Simulation summary

r2SCAN with spin-orbit coupling, by independent particles and with the shift to HSE06's gap, where absorption reaches 1 per μm predicts that LiBiSiO<sub>4</sub> (space group No. 62) (gap: HSE06, wavelength: 589, thickness: 500) (remark: by direct transitions alone, 0.20 eV above the indirect gap) has a photon energy at which absorption reaches 1 per μm with spin-orbit coupling of 4.25 eV.
r2SCAN with spin-orbit coupling, by independent particles and with the shift to HSE06's gap, where absorption reaches 1 per μm gives TeSe2 (space group C2) (gap: HSE06, wavelength: 589, thickness: 500) a photon energy at which absorption reaches 1 per μm with spin-orbit coupling of 0.82 eV.